First-principles data

When thermal ALD of Rh on Rh(211) from Rh(C2H4)2Cp, then NH3 (doses: 10 Pa for 2 s then 100 Pa for 10 s, with 5 s purges) is calculated with a mean-field microkinetic model on rev-vdW-DF2 (worse than guessing on published processes) (remark: this model missed its lab check; every site acts as a step edge in the model; the precursor already loosens a ligand as it lands; the model has no sink for the precursor's carbon, so any that stays limits growth; no growth of Rh, with solid C favoured; that may be false, as this functional puts deposition too far uphill), the net Rh GPC at 100 °C is 0.00 atoms/nm², the net Rh GPC at 200 °C is 0.00 atoms/nm² and the net Rh GPC at 300 °C is 0.00 atoms/nm².